Calculated properties

| Formula | System | Theory | Remark | Result |
|---|---|---|---|---|
| P at the Σ13 (510)[001] symmetric tilt grain boundary in fcc Cu | substituting for Cu, 1.02 solute atoms per nm² | PBEsol + Landauer transport | the same calculation in r2SCAN missed its lab check on pure metals' clean boundaries; may not be converged | specific resistance added to the clean boundary's 0.087 fΩ m²; specific resistance 0.199 fΩ m²; mean electron reflection probability 18.4 %; Landauer conductance per area 0.9245 ×10¹⁵ S/m² |
| carbon interstitial at the Σ75 asymmetric grain boundary (3 -4 0)/(2 -11 10) in face-centered cubic iridium, misorientation angle 52.2° | site ranked 1 of 160 from the most stable by a learned potential, 0.9 solute atoms per nm² | PBEsol with spin–orbit coupling + Landauer transport | the same calculation in r2SCAN missed its lab check on pure metals' clean boundaries | specific resistance added to the clean boundary's 0.018 fΩ m²; specific resistance 0.629 fΩ m²; mean electron reflection probability (incident from the (3 -4 0) grain) 55.2 %; mean electron reflection probability (incident from the (2 -11 10) grain) 54.6 %; Landauer conductance per area 0.8724 ×10¹⁵ S/m² |